Task: estimate the r2SCAN+rVV10 result for the (10-12) surface of SrGaSn [P63/mmc, no. 194].
Answer: E_surf 0.9 J/m2